DFT results

Crystal, Symmetry, Theory, Result
Y6MnTe2, P-62m, r2SCAN+rVV10, mean atoms-in-molecules (AIM) charge on Y 1.07 e; mean atoms-in-molecules (AIM) charge on Mn -2.79 e; mean atoms-in-molecules (AIM) charge on Te -1.83 e
Mn2Si4O11, P-1, r2SCAN+U, mean Mn Bader volume 8.9 Å³; mean Si Bader volume 2.7 Å³; mean O Bader volume 15.2 Å³
CaRuRhSi2, I-4m2, DFT (r2SCAN), imaginary part of the interband dielectric function at 3 eV 12; imaginary part of the interband dielectric function at 5 eV 6.1
Ba2ScPd4Sn3, P-4m2, DFT (r2SCAN), formation enthalpy -0.77 eV atom⁻¹
TaW2MoB4, Pmm2, DFT (r2SCAN), formation enthalpy -0.54 eV atom⁻¹
Ba2Au3ZnIn4, P-4m2, DFT (r2SCAN), reflectivity at 450 nm 48 %; reflectivity at 550 nm 66 %; reflectivity at 633 nm 69 %; reflectivity at 650 nm 68 %
Ba3Sr3As4P2, P-62m, r2SCAN+rVV10, K/G 1.84; speed of sound (longitudinal) 4.05 km s⁻¹; transverse elastic wave velocity v_t 2.28 km s⁻¹; Debye sound velocity v_D 2.53 km s⁻¹; Debye temperature 237 K; theoretical minimum κ_L 0.47 W/mK
Ag4SnSb, P4mm, DFT (r2SCAN), absorption cross section per unit volume of a small sphere in water from 400 to 700 nm 16 μm²/μm³; absorption cross section per unit volume of a small sphere in water from 700 to 1350 nm 3.9 μm²/μm³